Simulation summary

r²SCANh predicts that Mg$_{11}$InSe$_{4}$S$_{8}$ (space group P1, No. 1) (no spin) has a density ρ of 2.73 g/cm3. mBJ predicts that Na$_{4}$Cu$_{6}$ZnP$_{16}$ (space group I$\bar{4}$3m, No. 217) has a band gap calculated with the modified Becke–Johnson potential of 0.00 eV.